We ran r2SCAN on YNi2GeP in I4mm, #107 and found that its intrinsic resistivity at 300 K is 17.0 μΩ cm.

When YAg2 in I4/mmm is calculated with PBEsol, the intrinsic resistivity at 300 K is 10.6 μΩ cm.

We ran r2SCAN on ThCr2Si2-type ScCo2Si2 and found that its intrinsic resistivity at 300 K is 13.9 μΩ cm.

When copper selenide (CuSe2) in Pnnm, #58 is calculated with PBEsol, the intrinsic resistivity at 300 K is 26.0 μΩ cm.

We ran PBEsol on CaLu2PbPo2 in P-3m1, #164 and found that its intrinsic resistivity at 300 K is 52.0 μΩ cm.

We ran r2SCAN on strontium magnesium germanide (SrMg4Ge) in Cmcm, #63 and found that its intrinsic resistivity at 300 K is 18.5 μΩ cm.

When the Ta-Pt compound TaPt in P4/mmm, #123 is calculated with PBEsol, the intrinsic resistivity at 300 K is 10.1 μΩ cm.

We ran PBEsol on YPt2 in Fd-3m and found that its intrinsic resistivity at 300 K is 53.7 μΩ cm.

We ran r2SCAN on PaGeAs in P4/nmm and found that its intrinsic resistivity at 300 K is 40.0 μΩ cm.

We ran PBEsol on Sc3Ir3SiP2 in P-62m, #189 and found that its intrinsic resistivity at 300 K is 38.3 μΩ cm.

When the Mg-Ir-Cu-Be compound MgIrCuBe in F-43m, #216 is calculated with r2SCAN, the intrinsic resistivity at 300 K is 7.1 μΩ cm.

When the Nb-Rh compound NbRh3 in Pm-3m, #221 is calculated with PBEsol, the intrinsic resistivity at 300 K is 8.1 μΩ cm.

We ran PBEsol on the Lu-Au compound LuAu2 in I4/mmm, #139 and found that its intrinsic resistivity at 300 K is 8.0 μΩ cm.

We ran r2SCAN on lithium palladium antimonide (LiPd2Sb) in Fm-3m, #225 and found that its intrinsic resistivity at 300 K is 18.1 μΩ cm.

When MnP-type RhSb is calculated with PBEsol, the intrinsic resistivity at 300 K is 29.8 μΩ cm.

We ran r2SCAN on strontium lanthanum osmium nitride (SrLaOs2N4) in P4/mmm, #123 and found that its intrinsic resistivity at 300 K is 10.0 μΩ cm.

When palladium thallium selenide (Pd5Tl3Se2) in I4/mmm, #139 is calculated with r2SCAN, the intrinsic resistivity at 300 K is 54.9 μΩ cm.

When titanium molybdenum aluminum carbide (TiMo2AlC2) in P63/mmc, #194 is calculated with r2SCAN, the intrinsic resistivity at 300 K is 52.7 μΩ cm.

When the Yb-Co-In compound YbCoIn5 in P4/mmm, #123 is calculated with PBEsol, the intrinsic resistivity at 300 K is 12.9 μΩ cm.

When LaCoBN in P4/nmm, #129 is calculated with r2SCAN, the intrinsic resistivity at 300 K is 32.3 μΩ cm.

We ran PBEsol on yttrium aluminum silicide (YAlSi) in P-6m2, #187 and found that its intrinsic resistivity at 300 K is 23.9 μΩ cm.

When the La-Cu-Sn compound LaCuSn in P63/mmc, #194 is calculated with r2SCAN, the intrinsic resistivity at 300 K is 33.5 μΩ cm.

We ran PBEsol on the Ca-Pd-Cd compound Ca2Pd3Cd in R-3m, #166 and found that its intrinsic resistivity at 300 K is 10.2 μΩ cm.

We ran PBEsol on barium rhodium iridium phosphide (BaRhIrP2) in I-4m2, #119 and found that its intrinsic resistivity at 300 K is 32.4 μΩ cm.